(110) AuMg₂Rh surface (space group Fm-3m), 4.5 Å slab by r²SCAN+SOC => density of states within about 0.2 eV of the Fermi level 0.333 states/eV per atom
(10-10) SSb₂Y₃ surface (space group P-3m1), 3.6 Å slab by GGA-PBEsol => density of states within about 0.2 eV of the Fermi level 1.075 states/eV per atom
(010) CaGa₄ surface (space group C2/m), 9.1 Å slab by HSE => density of states within about 0.2 eV of the Fermi level 0.271 states/eV per atom
(100) Cu₂Ni₅Ti surface (space group I4/mmm), 9.0 Å slab by r²SCAN => density of states within about 0.2 eV of the Fermi level 0.766 states/eV per atom
(11-20) Mo₃NiRu₂ surface (space group P-6m2), 8.2 Å slab by HSE => density of states within about 0.2 eV of the Fermi level 0.705 states/eV per atom
(110) CrO₄Pd surface (space group I4₁md), 8.9 Å slab by GGA-PBEsol => density of states within about 0.2 eV of the Fermi level 0.326 states/eV per atom, spin polarisation near the Fermi level 37.86 %, largest spin moment on one atom 1.473 μB
(10-10) RuV₂ surface (space group P-3m1), 10.9 Å slab by GGA-PBEsol => density of states within about 0.2 eV of the Fermi level 0.940 states/eV per atom
(100) Ag₅Pt₄ surface (space group I4/mmm), 8.5 Å slab by r²SCAN => density of states within about 0.2 eV of the Fermi level 0.639 states/eV per atom